Calculated properties

With LDA on r²SCAN geometries, we obtain for slip on (001) with slip vector [100] in calcium difluoride (Fm-3m, no. 225) (glide plane in the 1.36 Å interlayer gap) (remark: not checked against measurements) an unstable stacking fault energy γ_usf with relaxation only normal to the slip plane of 999 mJ/m².